crystal & symmetry & case & functional & remark & result \\
\hline
AuCu3-type ScIn3 & No. 221 & under uniaxial strain of -1.2% in the [111] direction & DFT-LDA & doubtful & mean density of states in a window of roughly ±0.2 eV centred on E_F 0.512 states/eV per atom; average electron speed at the Fermi level 5.693 10⁵ m/s \\
ScNbSi & No. 69 & sheared by +1.5% between the [001] and [010] axes & r2SCAN meta-GGA & - & mean density of states in a window of roughly ±0.2 eV centred on E_F 0.467 states/eV per atom; strain energy per atom 0.969 meV per atom; shear stress component 1.177 GPa \\